DFT results

Calculations on Ga6PAs5 (space group P3m1) with GFN1-xTB (tight binding) yield a shear modulus (Hill average) of 29.96 GPa, a Young's modulus (Hill average) of 76.81 GPa, an elastic constant C11 of 102.9 GPa, an elastic constant C12 of 42.40 GPa, an elastic constant C13 of 28.68 GPa and an elastic constant C33 of 123.5 GPa.
With SevenNet-l3i5+D3(BJ) (machine-learned potential), we obtain for BaSrTiSnO6 (space group I-4) a shear modulus (Hill average) of 84.38 GPa, a Young's modulus (Hill average) of 214.8 GPa, a highest zone-centre vibration of the computed cell of 778.4 cm⁻¹, a Poisson's ratio (Hill average) of 0.273, a longitudinal speed of sound in a polycrystal of 6.640 km/s and a transverse speed of sound in a polycrystal of 3.712 km/s.
With PET-OMat-S (machine-learned potential), we obtain for BiTaNbGe₂Sb (space group Imm2) a shear modulus (Hill average) of 68.41 GPa, a Young's modulus (Hill average) of 172.1 GPa, a highest zone-centre vibration of the computed cell of 238.8 cm⁻¹, an energy of mixing from BiNb2Ge2Sb and BiTa2Ge2Sb in the P4mm structure of -0.967 meV/atom, a Poisson's ratio (Hill average) of 0.258 and a longitudinal speed of sound in a polycrystal of 4.511 km/s.
With PET-OMAD-S (machine-learned potential), we obtain for Al₂PAs (space group R3m) a shear modulus (Hill average) of 38.54 GPa, a Young's modulus (Hill average) of 98.77 GPa, an elastic constant C11 of 135.3 GPa, an elastic constant C12 of 50.53 GPa, an elastic constant C13 of 40.71 GPa and an elastic constant C33 of 143.1 GPa.